Within r²SCAN, RbKPtC₂ (P3m1) is found to have an effective mass of electrons of 0.31 m0.
Within r²SCAN, ordered Sr₁.₅Ca₀.₅Zn (P4/mmm) is found to have a mean atomic volume of 35.6 Å^3/atom.
LaNi₄Al₈ (I4/mmm) was studied in r²SCAN, where its imaginary dielectric function ε_2 (interband only) at 3 eV equals 17 and its imaginary dielectric function ε_2 (interband only) at 5 eV equals 11.
Within r²SCAN, IrPd₂Al₃ (P4/mmm) is found to have a bare plasma frequency ω_pl of 5.99 eV, a Fermi velocity v_F (rms) of 8.92 ×10⁵ m/s, a product of electrical resistivity ρ and carrier mean free path λ of 12.7 ×10⁻¹⁶ Ω m², a minimum plasma energy ħω_p of 5.88 eV, a largest principal plasma frequency of 6.05 eV and a ρλ product along the best axis of 11.9 ×10⁻¹⁶ Ω m².